DFT results

Calculations on a tetragonal Ru2LaP2(101) slab (I4/mmm) (11.3 Å thick layer) with DFT-r2SCAN yield a DOS within ~0.2 eV of E_F of 0.679 states/eV per atom. Calculations on Sr3Al2Hf3O12 (R3) with evGW0@r2SCAN yield a calculated largest spacing between adjacent energy levels near the Fermi level of 6.227 eV and a calculated energy gap between occupied and unoccupied states of 6.227 eV. With PET-OMat-S (machine-learned potential), we obtain for a neutral Cu antisite on the Co site (next to 4 Co, 4 Cu and 4 Ni) in tetragonal CuNiCo (P4mm) (pure-element reservoirs, 54-atom supercell) an E_f of 0.08 eV. Calculations on monoclinic Hg2MgCdS3Se (Pm) with optB88-vdW yield an average electron effective mass of 0.06 m_0.